HfN (Fm-3m), Au dopant on a Hf site (Au_Hf) by RPBE on r2SCAN geometries (remark: not checked against measurements) -> solution energy (against bulk Au and bulk Hf) 5.49 eV
amorphous InGaZnO4 (cooled at 3 K/ps), H atom (neighbours Zn at 1.66 Å (which has 4 O); nearest O at 2.10 and 2.19 Å) at interstitial H (charge 0; as H on metal; nearest metals Zn at 1.7 Å, Ga at 2.2 Å, Ga at 2.7 Å, In at 2.9 Å and Zn at 3.2 Å) by DFT (r2SCAN) (remark: a learned potential made the glass; this form is never the stable one in HSE06) -> isotropic ¹H hyperfine coupling 804 MHz, principal ¹H hyperfine value (smallest in size) 802 MHz, principal ¹H hyperfine value (middle in size) 803 MHz, principal ¹H hyperfine value (largest in size) 806 MHz
Ir(111) with one fcc-bound O atom per four top-layer Ir atoms (2×2 periodicity), C atom (bonded to 3 H and In; one of 3 alike) of intact adsorbed InMe3, areal coverage of 0.98 per square nanometer by r2SCAN on r2SCAN+rVV10 geometries (remark: at best metastable, as a reacted form is lower) -> Bader charge of C (ground state) -0.36 e, Bader charge of C (with the core hole, counting its charge) -1.21 e, adsorbate's gain of Bader electrons with the core hole (which overstates the charge transfer) 0.42
H/Si(100)-(2×1) (1 ML, one H per dimer atom), C atom (in C6H19AlN3; bonded to 3 H and N; C-N 1.48 Å; one of 2 alike) of reacted Al(NMe2)3 (turned into C6H19AlN3 (with H from the slab, on Si)), areal coverage of 0.85 per square nanometer by HSE06 ΔSCF on r2SCAN+rVV10 geometries (remark: its lab check passed, but had no case like this; other products may be lower) -> core-level C 1s binding energy (from the vacuum level of the adsorbate-free surface, calibrated to one measured line) 290.97 eV
surface-bound SiHF3 on silicon-terminated CoSi2(111) by detailed balance with unit sticking on r2SCAN+rVV10//rev-vdW-DF2 (remark: the same calculation in rev-vdW-DF2 missed its lab check on binding energies) -> log10 of the desorption rate constant in s⁻¹ (200 °C) 13.2, log10 of the desorption rate constant in s⁻¹ (300 °C) 13.4, log10 of the desorption rate constant in s⁻¹ (400 °C) 13.5
TaC (Fm-3m), W migration by the vacancy mechanism, on Ta's site, paired with a vacancy of Ta by HSE06 on r2SCAN geometries (remark: not checked against measurements; a hybrid on so coarse a k-mesh is unreliable in a metal; activation energies built on it missed their lab check) -> migration barrier (in all three dimensions) 5.21 eV
gas-phase reaction SiCl4 + NH3 → SiCl3(NH2) + HCl by r2SCAN-D4//PBE0-D3(BJ) -> reaction enthalpy at 298 K 16.8 kJ/mol
the gas-phase dissociative electron attachment e⁻ + SbOCl → SbO⁻ + Cl by PBE0-D3(BJ)//ωB97X-D3(BJ) (remark: not checked against measurements) -> thermochemical threshold energy at 0 K 1.83 eV